First-principles data

Task: estimate the DFT (r2SCAN) result for hexagonal ScAg₅ (#189).
Answer: ΔHf -0.11 eV per atom

Q: What does DFT (r2SCAN) give for K3VO4 (Imm2)?
A: The ΔHf is -2.29 eV per atom.

Q: What does OFR2 give for Ta2Pd3Ru3Si4 (I4/mmm)?
A: The ΔHf is -0.34 eV per atom.

Task: estimate the DFT (r2SCAN) result for rhombohedral ordered CSi₁.₅Ge₂.₅ (#160).
Answer: ΔHf 0.45 eV per atom

Q: What does SOGGA give for trigonal Ti₂Mo₃WC₃ (#156)?
A: The ΔHf is -0.41 eV per atom.

Q: What does hybrid DFT (HSE06) give for orthorhombic Co₆Zn₃Sn₂Pb (#71) (remark: doubtful)?
A: The ΔHf is 0.07 eV per atom.

Q: What does r2SCAN-L give for cubic MgPd₂Sn (#225)?
A: The ΔHf is -0.61 eV per atom.

Q: What does DFT-LDA give for tetragonal Hf₂MoRu (#123)?
A: The ΔHf is -0.38 eV per atom.

Task: estimate the HSE06+D3(BJ) result for orthorhombic VIn₃O₄Cl₄ (#42).
Answer: ΔHf -1.71 eV per atom

Q: What does hybrid DFT (HSE06) give for BaNiLiGa (R3m)?
A: The ΔHf is -0.23 eV per atom.

Task: estimate the SCAN result for hexagonal RbY₂TlS₄ (#187) (remark: doubtful: it includes the strain energy of another functional's geometry).
Answer: ΔHf -1.96 eV per atom

Q: What does r2SCAN+D3(BJ) give for PdSe2Br2Cl4 (P-1)?
A: The ΔHf is -0.49 eV per atom.